compound, case, method, "Cu 2p3/2 BE (vs. EF, one-point calibration to experiment) [eV]", Cu 2p3/2 binding energy shift relative to the substrate peak [eV]
pristine Cu(111), "surface Cu atom (bonded to 9 Cu, and to S of the adsorbate; level with the adsorbate-free surface's top heavy atom; one of 3 alike) beside adsorbed atomic S, coverage 1.14 × 10¹⁴ cm⁻²", RPBE ΔSCF on r2SCAN+rVV10 geometries, 932.74, -0.07